Calculated properties

| Crystal | Symmetry | System | Functional | Remark | Result | experiment |
|---|---|---|---|---|---|---|
| In₃Ru | #136 | -0.8% uniaxial strain along [100] | r²SCAN | - | cell volume per atom 23 A^3/atom | - |
| Ge₄S₃Te | #15 | - | vdW-DF-cx | doubtful: it includes the strain energy of another functional's geometry | ΔH_f -0.3 eV per atom | - |
| CO2 | P21/c | - | DD-PBE0 | - | computed min. direct gap 9.859 eV | - |
| Mg₄S₂SeTe | #121 | - | PET-MAD-S 1.6 (machine-learned potential) | - | ΔH_f -1.4 eV per atom | - |
| 1T-NbS₂ | - | -0.5% uniaxial strain along [0001] | rev-vdW-DF2 | - | cell volume per atom 19 A^3/atom | - |
| C4H7I2NTe2 | Cc | - | HSE | - | computed min. direct gap 2.795 eV | - |
| trigonal BaSi₂ | - | +0.8% uniaxial strain along [11-20] | r²SCAN | - | DOS within ~0.2 eV of E_F 0.287 states/eV per atom; mean carrier speed at the Fermi energy 5.726 10⁵ m/s; energy relative to the unstrained structure 0.384 meV atom⁻¹; uniaxial stress σ (positive in tension) 0.697 GPa | - |
| Ga₂GeS₅ | #63 | - | GGA-PBEsol | - | photon energy at which the absorption coefficient reaches 10 μm⁻¹ 1.812 eV; R at 589 nm 31.09 %; n at 589 nm 3.362; extinction coefficient κ (λ = 589 nm) 0.700; n at 193 nm 1.911; extinction coefficient κ (λ = 193 nm) 1.812 | - |
| Ga₄Co₃Pt | #146 | - | r²SCAN | - | DOS within ~0.2 eV of E_F 0.598 states/eV per atom; DOS spin polarization near E_F -52.54 %; highest spin magnetic moment among all atomic sites 1.127 μ_B | - |
| Bi₂SnZn | #59 | +1% uniaxial strain along [001] | r²SCAN | - | cell parameter a 3.391 Å; unit-cell edge length b 6.076 Å; c 10.70 Å; crystallographic density D_x 9.070 g cm⁻³; ⟨d_NN⟩ 3.012 Å; minimum distance from Zn to its nearest neighbors 2.982 Å | - |
| SnHg₄S₅ | #166 | on the lattice of Pb4SnS5 | vdW-DF-C09 | - | DOS within ~0.2 eV of E_F 0.279 states/eV per atom | - |
| CaC2 | I4/mmm | at 4 GPa | GGA-PBEsol | - | lowest q = 0 optical phonon frequency ν_opt (minus sign if imaginary) 269.4 cm⁻¹; average electronic part of the relative permittivity 4.412; mean long-wavelength refractive index 2.100 | CaC2 (I4/mmm) at ambient pressure: refractive index 1.75 |
| AlFe₈ | #139 | - | r²SCAN | - | total magnetic moment per atom 2.3 Bohr magnetons per atom | - |
| Cr₃Ta₅ | #123 | on the lattice of Ta5Mo3 | HSE | - | computed band gap E_g 0.0 eV | - |
| AlHgCuSe₃ | #8 | - | HSE | - | ΔH_f -0.6 eV per atom | - |
| Co₃PtFe₂Re₄ | #99 | - | PET-OMat-S (machine-learned potential) | without LO-TO splitting | maximum zone-center phonon frequency (no LO-TO splitting) 236 cm⁻¹ | - |